First-principles data

H stripping from AlH3(N(CH3)3)* to AlH2(N(CH3)3)* + H* on Ru(0001) precovered with 11.8 F per nm², 1.02 nm² cell
functional: rev-vdW-DF2
remark: this method missed its lab check on clean surfaces' barriers; the saddle has no imaginary mode on a rigid slab; any barrier to entering the layer is left out; the saddle is mainly another motion than the bond's breaking
ETS − E(gas-phase reactant): -4.33 eV

the reaction Si2H6* → SiH3SiH2* + H* on Mo(110) precovered with 6.2 I per nm², 1.12 nm² cell
functional: optB88-vdW//rev-vdW-DF2
remark: the same calculation in rev-vdW-DF2 missed its lab check on clean surfaces' barriers; any barrier to entering the layer is left out; the saddle is mainly another motion than the bond's breaking; a reactant or product has no intact minimum
ETS − E(gas-phase reactant): -0.26 eV

the reaction H2O2* → 2 OH* on Rh(111) precovered with 11.9 O per nm², 1.01 nm² cell
functional: RPBE//rev-vdW-DF2
remark: any barrier to entering the layer is left out
ETS − E(gas-phase reactant): 0.42 eV

the reaction (CH3)2NNH2* → CH3N(CH2)NH2* + H* on Ir(111) precovered with 7.8 Cl per nm², 1.03 nm² cell
functional: rev-vdW-DF2
remark: this method missed its lab check on clean surfaces' barriers; the search may have missed a lower arrangement of the layer; any barrier to entering the layer is left out
ETS − E(gas-phase reactant): -0.52 eV